We ran r2SCAN on Lu$_2$SO$_2$ (space group Ima2, no. 46) and found that its ρ$_{calc}$ is 8.422 g/cc, its average nearest-neighbor distance ⟨d$_{NN}$⟩ is 2.297 Å, its length of lattice vector a is 9.562 Å, its cell parameter along the b axis is 5.838 Å, its c-axis lattice parameter is 5.848 Å and its avg. distance from S to its 4 NNs is 2.673 Å. As measured, Lu2SO2 (P-3m1) has a density of 8.9 g/cm³.
We ran PBEsol on LaScTiBiO6 (space group Pm) and found that its ρ$_{calc}$ is 6.338 g/cc, its average nearest-neighbor distance ⟨d$_{NN}$⟩ is 1.998 Å, its length of lattice vector a is 5.181 Å, its cell parameter along the b axis is 3.519 Å, its c-axis lattice parameter is 7.713 Å and its ∠(a, c) of the conventional cell is 90.21 deg.
When Ta2NbGe6 (space group C222) is calculated with r2SCAN, the ρ$_{calc}$ is 10.23 g/cc, the average nearest-neighbor distance ⟨d$_{NN}$⟩ is 2.661 Å, the length of lattice vector a is 4.973 Å, the cell parameter along the b axis is 8.613 Å, the c-axis lattice parameter is 6.753 Å and the avg. distance from Ta to its 10 NNs is 2.794 Å.
When TiGeSi$_2$N$_4$O$_2$ (space group P1, no. 1) is calculated with PBE, the ρ$_{calc}$ is 3.181 g/cc, the average nearest-neighbor distance ⟨d$_{NN}$⟩ is 1.715 Å, the length of lattice vector a is 5.084 Å, the cell parameter along the b axis is 5.513 Å, the c-axis lattice parameter is 5.545 Å and the avg. distance from Ge to its 4 NNs is 1.833 Å.